Computed values

r2SCAN+U predicts that rhombohedral yttrium nickel hafnium oxide (Y16Ni15HfO56) (space group R-3m) has a mass per unit volume of 5.86 g/cm3 and a decomposition energy (negative if stable) of 68 meV per atom.
r²SCAN predicts that triclinic NaSc7Ta4WC9F6 (space group P1) has a mass per unit volume of 6.88 g/cm3, a decomposition energy (negative if stable) of 0 meV per atom, an atomisation energy per atom of 6.89 eV atom⁻¹ and a Fermi-level density of states of 0.03 per eV per atom.
r2SCAN+U predicts that LaAg8Mn7F48 (space group P1) has a mass per unit volume of 4.52 g/cm3 and a decomposition energy (negative if stable) of 33 meV per atom.
r²SCAN gives hexagonal close-packed tungsten (no spin) a mass per unit volume of 18.66 g/cm3 and a Fermi-level density of states of 0.869 per eV per atom. Measurements on W (bcc, Im-3m) find a density of 19.3 g/cm³ (wire).
r2SCAN+rVV10 predicts that monoclinic niobium pentoxide (space group C2/m) has a mass per unit volume of 4.06 g/cm3, a decomposition energy (negative if stable) of 139 meV per atom and an atomisation energy per atom of 6.76 eV atom⁻¹. Experimentally, Nb2O5 (phase not stated) has a density of 4.55 g/cm³ and a cohesive energy of 6.85 eV per atom (atomization enthalpy at 298 K, from measured heats, thermochemical cycle).
r2SCAN+U gives triclinic nickel dichromate (space group P-1) a mass per unit volume of 2.78 g/cm3 and a decomposition energy (negative if stable) of 32 meV per atom.
r2SCAN+rVV10 gives smithite (AgAsS2) (space group C2/c) a mass per unit volume of 4.50 g/cm3, a decomposition energy (negative if stable) of 56 meV per atom and an atomisation energy per atom of 3.22 eV atom⁻¹. Experiment gives it a density of 4.926 g/cm³ (smithite, calculated from measured cell, X-ray).
r2SCAN+rVV10 gives monoclinic CsScTeSe (space group C2/c) a mass per unit volume of 4.07 g/cm3, a decomposition energy (negative if stable) of 94 meV per atom and an atomisation energy per atom of 4.12 eV atom⁻¹.
r2SCAN+rVV10 gives tetragonal lanthanum niobate (space group I41/amd) a mass per unit volume of 5.00 g/cm3, a decomposition energy (negative if stable) of 101 meV per atom and an atomisation energy per atom of 7.10 eV atom⁻¹. Experiment gives LaNbO4 (monoclinic, C2/c) a density of 5.906 g/cm³ (powder, X-ray density, XRD unit cell).
r²SCAN predicts that orthorhombic hafnium cobalt silicide (HfCoSi) (space group Pnma) has a mass per unit volume of 10.25 g/cm3, an atomisation energy per atom of 6.06 eV atom⁻¹ and a Fermi-level density of states of 0.40 per eV per atom.
r²SCAN gives Ti5S4 (space group I4/m) a mass per unit volume of 4.12 g/cm3, a decomposition energy (negative if stable) of 84 meV per atom, an atomisation energy per atom of 5.32 eV atom⁻¹ and a Fermi-level density of states of 0.82 per eV per atom.
r²SCAN predicts that TaNbC (space group P21/m) has a mass per unit volume of 11.33 g/cm3, a decomposition energy (negative if stable) of 4 meV per atom, an atomisation energy per atom of 7.97 eV atom⁻¹ and a Fermi-level density of states of 0.24 per eV per atom.